{"formula": "Pd2Ni", "sg": "I4/mmm", "case": "+3% uniaxial strain along [001]", "xc": "DFT-r2SCAN", "calculated band gap [eV]": 0.00}